[HSE06] GaAs, complex formed by an arsenic vacancy and magnesium on the gallium site, minimum-energy configuration at every charge state: lowest eigenvalue of the elastic dipole tensor in charge state 0 (positive for lattice expansion) = -6.7 eV, intermediate eigenvalue of the elastic dipole tensor in charge state 0 (positive for lattice expansion) = -3.5 eV, largest eigenvalue of the defect force-dipole tensor at charge 0 (positive when the defect expands the lattice) = -0.7 eV
[HSE06] monoclinic ZrO2, complex formed by an oxygen vacancy and strontium on the zirconium site, minimum-energy configuration at every charge state (remark: not checked against measurements): minimum principal component of the elastic dipole tensor, charge state -2, Fermi level at the valence band maximum (positive for expansion) = 4.8 eV, P2 (principal elastic dipole components ordered P1 ≤ P2 ≤ P3, positive = expansive), q = -2, EF = E_VBM = 13.2 eV, largest elastic dipole eigenvalue at charge -2, Fermi energy at the valence-band maximum (positive if the lattice expands) = 21.6 eV
[r²SCAN] θ-Al2O3 [C2/m], Ga on Al's site next to N on O's site, in its lowest form at each charge (remark: not checked against measurements): minimum principal component of the elastic dipole tensor, charge state +1, Fermi level at the valence band maximum (positive for expansion) = -4.7 eV, P2 (principal elastic dipole components ordered P1 ≤ P2 ≤ P3, positive = expansive), q = +1, EF = E_VBM = 8.9 eV, largest elastic dipole eigenvalue at charge +1, Fermi energy at the valence-band maximum (positive if the lattice expands) = 14.4 eV
[HSE06] alpha-quartz SiO2 [P3221], complex formed by the sodium interstitial and aluminum on the silicon site, minimum-energy configuration at every charge state (remark: the supercell may bias an open shell's anisotropy; not checked against measurements): minimum principal component of the elastic dipole tensor, charge state +1, Fermi level at the valence band maximum (positive for expansion) = -1.7 eV, P2 (principal elastic dipole components ordered P1 ≤ P2 ≤ P3, positive = expansive), q = +1, EF = E_VBM = 4.2 eV, largest elastic dipole eigenvalue at charge +1, Fermi energy at the valence-band maximum (positive if the lattice expands) = 11.9 eV